Task: estimate the DFT-LDA result for the neutral N interstitial (N_i) in Ag4Cu [C2/m] (30-atom supercell, Cu-rich conditions) (remark: doubtful: it includes the strain energy of another functional's geometry).
Answer: defect formation energy 1.09 eV

Q: What does r2SCAN meta-GGA give for C substituting for S (site 2 of 2) in Y6SbP2S3 [P-1] (1 in 9)?
A: The lattice constant a is 4.024 Å, the lattice constant b is 8.039 Å, the lattice constant c is 8.980 Å, the mean distance from the doped site to its 6 nearest neighbours is 2.615 Å and the change in volume per atom is -0.996 %.

Task: estimate the GGA-PBEsol result for AlNdSi2 [P-3m1].
Answer: energy of formation -0.52 eV per atom

Q: What does r2SCAN-L give for the (11-20) surface of Ru2RhCoAl4 [R3m] (8.3 Å film)?
A: The work function is 4.67 eV.

Task: estimate the r2SCAN+SOC result for a neutral Pt-on-La antisite defect (PtLa) (next to 7 Pt) in AuLa4Pt3 [Pmm2] (32-atom supercell, elemental reference states) (remark: doubtful: it includes the strain energy of another functional's geometry).
Answer: defect formation energy 2.38 eV

Task: estimate the sX-LDA result for a neutral Ga-on-P antisite defect (GaP) in AlGaNP [Pmn21] (32 atoms/cell).
Answer: calculated widest gap near the Fermi level 0.405 eV and calculated gap between filled and empty levels 0.405 eV

Q: What does HSE12s give for a two-dimensional structure of S4Sb6Se2Te3 [Cm] (number of layers: 2) (remark: doubtful)?
A: The ionization potential is 4.96 eV.

Task: estimate the MS-PBEl result for Rh3Ti2Y [P4/mmm].
Answer: calculated band gap 0.00 eV

Task: estimate the r2SCAN meta-GGA result for the Au4In (100) surface [I4/m] (9.9 Å thin film).
Answer: work function 4.67 eV

Task: estimate the r2SCAN meta-GGA result for AsMgPt [F-43m].
Answer: density of states within about 0.4 eV of the Fermi level 0.418 states/eV per atom

Q: What does GGA-PBEsol give for La4Sn3Y [I4/mcm]?
A: The energy of formation is -0.77 eV per atom.

Q: What does HSE06 hybrid DFT give for the (010) surface of In2PAs [Cm] (8.5 Å film)?
A: The surface energy is 0.58 J/m².